formula, symmetry, case, method, remark, result, measured
tetragonal LiCuInGaTe4, I-4, -, GGA-PBEsol, -, volume 29.2 Å³/atom, -
1T-HfS2, P-3m1, +0.75% uniaxial strain along [11-20], r2SCAN+D3(BJ), -, volume 22.3 Å³/atom, -
full-Heusler MnCo2Sn, -, strained +3.38% in shear between [110] and [001], HSE12s, -, net moment 2.04 μB/atom, unstrained MnCo2Sn (Fm-3m): saturation moment per atom = 1.27 μB
In2Ga2Se3Te, Cm, -1% biaxial strain in the (100) plane, SOGGA11-X, -, calculated band gap 2.87 eV, -
orthorhombic TaW, Pmm2, -, r²SCAN, -, phonon-limited resistivity at 300 K 70.2 μΩ cm, -
triclinic MnV2S4, P-1, -, r²SCAN, not the ground state, energy of formation -1.21 eV/atom, -
monoclinic SOI2, P21/m, in the SOBr2 lattice, PBEsol+D3(BJ), -, calculated band gap 0.72 eV, -
orthorhombic KTiF5, Immm, -, LDA, -, volume 16.8 Å³/atom, -
trigonal RbNaZn2Sb2, P-3m1, -, AM05, -, calculated band gap 0.54 eV, -
monoclinic AgBS2, C2/c, -, HSE06+D3, -, lowest optical phonon at the zone centre (negative if imaginary) 46.26 cm⁻¹, -
orthorhombic Ag2CuAl3, Cmmm, in the Ru2CuAl3 lattice, LDA, -, density of states within about 0.2 eV of the Fermi level 0.291 states/eV per atom, -
trigonal SrFe2O6, P-31m, in the SrRu2O6 lattice, GGA-PBEsol, -, largest spin moment on one atom 2.306 μB, -
monoclinic Rb2Li2GeO4, C2/m, -, TASK, -, hole mass (harmonic mean over directions) 2.113 m_e, -
orthorhombic CsLiTe, Pnma, -, r²SCAN, -, energy of formation -1.24 eV/atom, -
orthorhombic CsTlTiCl5Br, Imm2, -, LDA, -, calculated band gap 1.64 eV, -
cubic ZnCuSi, F-43m, -, GGA-PBEsol, -, phonon-limited resistivity at 300 K 6.8 μΩ cm, -
In7As4Sb3, R3m, -, PET-OMat-S+D3(BJ) (machine-learned potential), without LO-TO splitting, top optical phonon 213 cm-1, -
tetragonal Sc2AsSe, P4/mmm, -, MACE-MPA-0 (machine-learned potential), -, volume 20.3 Å³/atom, -
LiRu2Si, Fm-3m, -, r²SCAN, -, density of states within about 0.2 eV of the Fermi level 0.940 states/eV per atom; mean Fermi velocity 5.389 10⁵ m/s, -
InGa3P3Sb, R3m, -, GGA-PBEsol, -, shear modulus (Hill average) 37.39 GPa; Young's modulus (Hill average) 94.79 GPa; elastic constant C11 120.6 GPa; elastic constant C12 44.44 GPa; elastic constant C13 35.30 GPa; elastic constant C33 140.3 GPa, -
orthorhombic GaIn4N5, Imm2, -, PET-OMat-S+D3(BJ) (machine-learned potential), -, elastic Debye temperature 413.4 K, -
cubic MgTiIrGa, F-43m, -, TM, -, volume 14.8 Å³/atom, -
rhombohedral Cs3Na3P2, R-3m, -, PBEsol+D3, -, lowest optical phonon at the zone centre (negative if imaginary) 41.23 cm⁻¹, -
monoclinic La2Fe2Al2C, C2/m, -, PET-OMat-S (machine-learned potential), -, energy of formation -0.31 eV/atom, -